{"compound": "LaCa", "system": "(110)-oriented slab, ~10 Å thick ({100} of the parent cubic lattice), outermost Ca replaced by Ba", "method": "BEEF-vdW", "work function [eV]": 2.73}
{"compound": "RhRuZrHf", "space_group": "No. 216", "system": "Hf_Zr× defect, vs. pure elements, 32 atoms/cell", "method": "PBEsol", "formation energy [eV]": -0.19}
{"compound": "Sc3PtZn3Si2", "space_group": "P31m", "system": "neutral Xe interstitial, 27-atom cell", "method": "HSE06", "density of states within about 0.4 eV of the Fermi level [states/eV per atom]": 0.261}
{"compound": "ZnRu₂YLa", "space_group": "No. 8", "system": "Ti_Y defect, 1 out of 6", "method": "r²SCAN+SOC", "density of states within about 0.4 eV of the Fermi level [states/eV per atom]": 0.712}
{"compound": "In₅NiRh₄", "space_group": "No. 123", "method": "r²SCAN", "lattice constant a [Å]": 3.150, "lattice constant c [Å]": 16.32}
{"compound": "NbCu₃S₃Se", "space_group": "No. 160", "system": "Va_S× defect, vs. pure elements, 32 atoms/cell", "method": "LDA", "remark": "doubtful: it includes the strain energy of another functional's geometry", "formation energy [eV]": 4.60}
{"compound": "InZr₄C₂Se", "space_group": "No. 187", "system": "Va_C× defect, 32-atom supercell", "method": "r²SCAN", "density of states within about 0.4 eV of the Fermi level [states/eV per atom]": 0.356}
{"compound": "Pt6AgIn", "space_group": "P4/mmm", "system": "Ni substituting for Ag, 1 in 4", "method": "AM05", "density of states within about 0.4 eV of the Fermi level [states/eV per atom]": 0.917}
{"compound": "AgPdSrBa", "space_group": "No. 216", "method": "r²SCAN", "lattice constant a [Å]": 7.783, "density [g/cm³]": 6.188, "mean distance to the nearest neighbour [Å]": 3.370, "shortest distance between two atoms [Å]": 3.370}
{"compound": "Rh7Co", "space_group": "Fm-3m", "method": "HSE12s", "remark": "not the ground state", "density of states within about 0.4 eV of the Fermi level [states/eV per atom]": 0.708, "spin polarisation near the Fermi level [%]": -0.72, "largest spin moment on one atom [μB]": 2.664}
{"compound": "AlW₄Nb₅", "space_group": "No. 123", "system": "Al_W× defect (14-fold site), vs. pure elements, 40 atoms/cell", "method": "PET-OMAD-S (machine-learned potential)", "formation energy [eV]": -0.19}
{"compound": "C38-type AlMnGe", "system": "Ga_Al defect, 1 out of 8", "method": "PBEsol+DMFT", "largest lasting moment of a d shell in the paramagnet [μB]": 2.145, "largest instantaneous moment of a d shell [μB]": 2.707}